DFT results

Formula	Space group	System	Functional	Remark	Result
A15 PtTa3	-	-	PBEsol	doubtful: the average over energy may be far from the value at the Fermi level itself, and can even change the other way	density of states within about 0.4 eV of the Fermi level 0.996 states/eV per atom
AuV2	P-1	-	r²SCAN+D3(BJ)-ATM+SOC	-	density of states within about 0.4 eV of the Fermi level 0.968 states/eV per atom
Ni3Nb	Fmmm	-	PBEsol	-	density of states within about 0.4 eV of the Fermi level 0.514 states/eV per atom; shear modulus (Hill average) 99.23 GPa; Young's modulus (Hill average) 260.8 GPa; highest zone-centre vibration of the computed cell 266.9 cm⁻¹; Poisson's ratio (Hill average) 0.314; longitudinal speed of sound in a polycrystal 6.245 km/s
SnIn4Te7	P-3m1	-	r²SCAN+rVV10	-	density of states within about 0.4 eV of the Fermi level 0.287 states/eV per atom
Al2In2N3As	Cm	-	r2SCAN	-	density of states within about 0.4 eV of the Fermi level 0.128 states/eV per atom; highest zone-centre vibration of the computed cell 618.3 cm⁻¹
Cu3FeC6N6	P-31m	-	PBEsol	-	density of states within about 0.4 eV of the Fermi level 0.488 states/eV per atom; spin polarisation near the Fermi level -34.00 %; largest spin moment on one atom 0.486 μB
Bi6Ag3PtNi2	R-3	under biaxial strain of -1% in the (0001) plane	PBEsol	-	density of states within about 0.4 eV of the Fermi level 0.395 states/eV per atom; energy relative to the unstrained cell 1.718 meV/atom; mean in-plane stress, positive in tension -1.282 GPa
MoTe3S8	R-3m	-	r²SCAN+rVV10	-	density of states within about 0.4 eV of the Fermi level 0.200 states/eV per atom; spin polarisation near the Fermi level 86.12 %; highest zone-centre vibration of the computed cell 306.8 cm⁻¹; largest spin moment on one atom 1.592 μB
In2ScS4	Imma	-	r2SCAN	-	density of states within about 0.4 eV of the Fermi level 0.404 states/eV per atom
Ag4Sn	I4/m	-	WC	-	density of states within about 0.4 eV of the Fermi level 0.288 states/eV per atom
Cu2AuAgCa2Si4	C222	-	LDA	-	density of states within about 0.4 eV of the Fermi level 0.319 states/eV per atom
ordered YSi0.75Ge1.25	C2	-	rev-vdW-DF2	-	density of states within about 0.4 eV of the Fermi level 0.371 states/eV per atom
CrWVTa3	Imm2	-	HSE06	-	density of states within about 0.4 eV of the Fermi level 0.791 states/eV per atom; energy of mixing from Ta4WCr and V4WCr in the P4/mmm structure 40.80 meV/atom
Al8NiCu3	Pm-3m	-	PBEsol	doubtful	density of states within about 0.4 eV of the Fermi level 0.286 states/eV per atom
Sr7CaAs4	R3m	on the lattice of Sr7CaP4	HSE06	-	density of states within about 0.4 eV of the Fermi level 0.412 states/eV per atom
Pt3MgS8	R-3m	-	HSE06+D3(BJ)	-	density of states within about 0.4 eV of the Fermi level 0.224 states/eV per atom; elastic constant C11 155.5 GPa; elastic constant C12 62.19 GPa; elastic constant C13 29.18 GPa; elastic constant C33 115.1 GPa; elastic constant C44 -8.15 GPa